Q: What does r²SCAN give for InCu$_{3}$Cs$_{2}$S$_{4}$ (C222, No. 21)?
A: The ρ is 4.99 g cm⁻³, the energy above the convex hull of competing phases is 74 meV per atom and the cohesive energy per atom is 3.51 eV atom⁻¹.

Q: What does r²SCAN give for LaSiH (Cmcm, No. 63)?
A: The ρ is 5.10 g cm⁻³, the energy above the convex hull of competing phases is -78 meV per atom and the electronic density of states at the Fermi level N(E$_{F}$) is 0.15 per eV per atom.

Q: What does r²SCAN give for KBS3 (Cc)?
A: The ρ is 2.16 g cm⁻³, the energy above the convex hull of competing phases is 13 meV per atom and the cohesive energy per atom is 4.00 eV atom⁻¹.

Task: estimate the r²SCAN result for CrB-type IrTh.
Answer: ρ 15.02 g cm⁻³, energy above the convex hull of competing phases -181 meV per atom, cohesive energy per atom 7.62 eV atom⁻¹ and electronic density of states at the Fermi level N(E$_{F}$) 0.59 per eV per atom

Task: estimate the r²SCAN result for Pb$_{2}$ScBa$_{2}$Li (P-4m2, No. 115).
Answer: ρ 6.05 g cm⁻³, energy above the convex hull of competing phases -46 meV per atom and cohesive energy per atom 3.24 eV atom⁻¹

Q: What does r2SCAN+rVV10 give for NaBrF$_{4}$ (I4/mcm, No. 140)?
A: The ρ is 3.59 g cm⁻³, the energy above the convex hull of competing phases is -82 meV per atom and the cohesive energy per atom is 2.74 eV atom⁻¹.

Q: What does r²SCAN give for rhombohedral AlO3Ti (R32) (no spin)?
A: The ρ is 4.32 g cm⁻³ and the cohesive energy per atom is 6.51 eV atom⁻¹.

Task: estimate the rev-vdW-DF2 result for Na$_{2}$CsBAs$_{2}$ (I4/mmm, No. 139).
Answer: ρ 3.20 g cm⁻³ and energy above the convex hull of competing phases 59 meV per atom

Task: estimate the r2SCAN+rVV10 result for RbSCN (Ima2).
Answer: ρ 2.56 g cm⁻³, energy above the convex hull of competing phases 40 meV per atom and cohesive energy per atom 4.63 eV atom⁻¹

Q: What does r2SCAN+D4 give for MoHgO$_{4}$ (P2/c, No. 13)?
A: The ρ is 7.74 g cm⁻³.

Q: What does GGA-PBEsol give for WB2O6 (Cm)?
A: The ρ is 3.68 g cm⁻³.

Task: estimate the r2SCAN+rVV10 result for HgAg$_{2}$F$_{4}$ (P4$_{3}$2$_{1}$2, No. 96).
Answer: ρ 8.24 g cm⁻³ and cohesive energy per atom 2.83 eV atom⁻¹

Q: What does r2SCAN+rVV10 give for HgCs$_{2}$I$_{2}$F$_{2}$ (I4/mmm, No. 139)?
A: The ρ is 5.71 g cm⁻³ and the cohesive energy per atom is 2.83 eV atom⁻¹.

Q: What does rev-vdW-DF2 give for GaI3Cl6 (R-3)?
A: The ρ is 3.66 g cm⁻³ and the energy above the convex hull of competing phases is 55 meV per atom.

Q: What does r²SCAN give for ZnRu$_{2}$Te (Fm-3m, No. 225)?
A: The ρ is 10.92 g cm⁻³, the energy above the convex hull of competing phases is 358 meV per atom, the cohesive energy per atom is 4.01 eV atom⁻¹ and the electronic density of states at the Fermi level N(E$_{F}$) is 0.18 per eV per atom.

Q: What does r2SCAN+rVV10 give for InTlS$_{2}$-III (P6$_{3}$/mmc, No. 194)?
A: The ρ is 6.71 g cm⁻³, the energy above the convex hull of competing phases is -30 meV per atom and the cohesive energy per atom is 3.50 eV atom⁻¹.

Task: estimate the r²SCAN result for Nb$_{3}$B$_{2}$N (Cmmm, No. 65).
Answer: ρ 7.69 g cm⁻³, energy above the convex hull of competing phases 80 meV per atom, cohesive energy per atom 7.01 eV atom⁻¹ and electronic density of states at the Fermi level N(E$_{F}$) 0.41 per eV per atom

Q: What does r2SCAN+rVV10 give for HgLi$_{2}$S$_{2}$ (P-4m2, No. 115)?
A: The ρ is 4.78 g cm⁻³ and the cohesive energy per atom is 2.94 eV atom⁻¹.

Task: estimate the GGA-PBEsol result for Au$_{2}$ThBaSb$_{2}$ (P-6m2, No. 187).
Answer: ρ 10.00 g cm⁻³ and electronic density of states at the Fermi level N(E$_{F}$) 0.12 per eV per atom

Q: What does r²SCAN give for SnPbNiSr (Cmcm, No. 63)?
A: The ρ is 7.74 g cm⁻³, the energy above the convex hull of competing phases is 30 meV per atom, the cohesive energy per atom is 3.58 eV atom⁻¹ and the electronic density of states at the Fermi level N(E$_{F}$) is 0.50 per eV per atom.

Task: estimate the r²SCAN result for beta-PtZr.
Answer: ρ 12.74 g cm⁻³, energy above the convex hull of competing phases 231 meV per atom, cohesive energy per atom 6.66 eV atom⁻¹ and electronic density of states at the Fermi level N(E$_{F}$) 0.94 per eV per atom

Q: What does r²SCAN give for GaPt$_{2}$Ca$_{2}$ (C2/c, No. 15)?
A: The ρ is 8.50 g cm⁻³, the energy above the convex hull of competing phases is -59 meV per atom, the cohesive energy per atom is 4.73 eV atom⁻¹ and the electronic density of states at the Fermi level N(E$_{F}$) is 0.30 per eV per atom.

Q: What does r2SCAN+rVV10 give for Sr3SiI2 (Immm)?
A: The ρ is 4.04 g cm⁻³, the energy above the convex hull of competing phases is 20 meV per atom and the cohesive energy per atom is 3.51 eV atom⁻¹.

Task: estimate the r2SCAN+rVV10 result for InAcLa$_{2}$ (P4/mmm, No. 123).
Answer: ρ 7.62 g cm⁻³, energy above the convex hull of competing phases 32 meV per atom, cohesive energy per atom 4.08 eV atom⁻¹ and electronic density of states at the Fermi level N(E$_{F}$) 1.57 per eV per atom

Task: estimate the r2SCAN+rVV10 result for BiPoI (R-3m, No. 166).
Answer: ρ 7.57 g cm⁻³, energy above the convex hull of competing phases 11 meV per atom and cohesive energy per atom 2.48 eV atom⁻¹

Task: estimate the r²SCAN result for CsTlO2 (C2/m).
Answer: ρ 6.10 g cm⁻³

Q: What does r²SCAN give for Zn$_{2}$Pd$_{3}$TiH (Cmmm, No. 65)?
A: The ρ is 9.17 g cm⁻³, the energy above the convex hull of competing phases is 201 meV per atom, the cohesive energy per atom is 3.58 eV atom⁻¹ and the electronic density of states at the Fermi level N(E$_{F}$) is 0.44 per eV per atom.

Q: What does r2SCAN+rVV10 give for Cs3Ge3BrCl8 (Cm)?
A: The ρ is 3.47 g cm⁻³ and the cohesive energy per atom is 3.32 eV atom⁻¹.

Task: estimate the r²SCAN result for Mg$_{2}$LuSbO$_{6}$ (R3, No. 146).
Answer: ρ 6.39 g cm⁻³, energy above the convex hull of competing phases 13 meV per atom and cohesive energy per atom 5.48 eV atom⁻¹

Q: What does r2SCAN+rVV10 give for TiHf$_{2}$SiO$_{8}$ (I-4, No. 82)?
A: The ρ is 7.68 g cm⁻³, the energy above the convex hull of competing phases is 29 meV per atom and the cohesive energy per atom is 7.36 eV atom⁻¹.

Task: estimate the rev-vdW-DF2 result for ZnBeC$_{2}$N$_{4}$ (C222, No. 21).
Answer: ρ 2.86 g cm⁻³

Task: estimate the r²SCAN result for Pd$_{2}$TiLi (I4/mmm, No. 139).
Answer: ρ 7.79 g cm⁻³, cohesive energy per atom 4.14 eV atom⁻¹ and electronic density of states at the Fermi level N(E$_{F}$) 0.549 per eV per atom